[DFT-HSE06] Ge2STe (Pmc21), two-dimensional crystal, 4-layer slab: theoretical bandgap = 0.74 eV
[DFT-HSE06] PdFe4Hf5 (P4/mmm), (110) surface plane, 8.7 Å thick film: electron work function = 4.33 eV
[DFT-HSE06] Ca2CuGa3Al4 (C222), In substituting for Ga (5-fold site), 1 in 9: substitution energy = 0.55 eV
[DFT-r2SCAN] NaBaHfNbO6 (F-43m), Ta substituting for Nb, 1 in 4 (remark: doubtful): substitution energy = -0.69 eV
[TASK] Zr3GeO8 (I-42m), Cd_Ge, site fraction 1/4: net μ_spin per cell = 2.001 μ_B, highest spin moment of any atom = 0.248 μ_B
[HSE12s] SnNb2Hf (P21/m): DOS within ~0.2 eV of EF = 0.644 states/eV per atom
[SOGGA] Zn5Cd5S8Se2 (Cm), v_S^{×} (site 4 of 8), relative to the pure elements, supercell of 40 atoms (remark: doubtful: it includes the strain energy of another functional's geometry): defect formation energy = 2.73 eV
[DFT-PBEsol] Bi2CuCs5 (R-3m), v_Bi^{×}, relative to the pure elements, supercell of 32 atoms: defect formation energy = 2.93 eV
[DFT-HSE06] Zn6S3Se2Te (P3m1), neutral Se vacancy (site 2 of 2), 36-atom cell: mean outward relaxation of the nearest neighbours around the defect = -0.232 angstrom, maximum host-atom displacement = 0.642 angstrom
[DFT-r2SCAN] ZnMo3 (Pm-3n): a = 4.930 angstrom
[r2SCAN+D4] Ca2AgIn8 (P4/mmm), neutral Ag vacancy, 44-atom cell, from the pure elements: defect formation energy = 0.32 eV
[DFT-HSE06] Ga3InN2Sb2 (Cm), (010) surface plane, 3.8 Å thick film: theoretical bandgap = 2.53 eV